[r2SCAN+rVV10] zirconium silicide (Zr2Si) (space group I4/mcm), (001) surface plane: work function Φ = 4.31 eV
[r²SCAN] (001) intermetallic LiTiGa6 surface (space group P4/mmm): work function Φ = 3.87 eV
[r2SCAN+rVV10] tantalum niobium boride (TaNbB) (space group Cmcm), (111) surface plane: work function Φ = 4.58 eV
[r²SCAN] thulium zirconium nitride (Tm4ZrN5) (space group C2/m), (101) surface plane: work function Φ = 1.95 eV
[r²SCAN] (101) intermetallic Cr8Rh surface (space group I4/mmm): work function Φ = 3.92 eV
[r²SCAN] (211) intermetallic Y2Ni2In surface (space group P4/mbm), NSP calculation: work function Φ = 3.52 eV
[r²SCAN] strontium palladium antimonide (Sr2Pd5Sb3) (space group Ibam), (021) surface plane: work function Φ = 3.96 eV
[r²SCAN] scandium magnesium oxide (Sc2MgO) (space group R-3m), (10-11) surface plane: work function Φ = 3.37 eV